At the HSE06 hybrid DFT level, lutetium vanadate (LuVO4) (space group P2/c) (remark: doubtful: it includes the strain energy of another functional's geometry) shows a total energy with respect to the I41/amd structure of 124.5 meV per atom.